crystal & symmetry & case & method & result \\
\hline
InB$_{3}$NP$_{3}$ & Pm, No. 6 & at the lattice parameters of GaB$_{3}$NP$_{3}$ & BEEF-vdW & 589 nm reflectivity 29.04 %; index of refraction n for 589 nm light 3.231; k (589 nm) 0.559; index of refraction n for 193 nm light 2.488; k (193 nm) 2.874 \\
Si2SO3 & C2 & C2 order with 38% unlike pairs & HSE & cell volume per atom 16.2 A^3/atom \\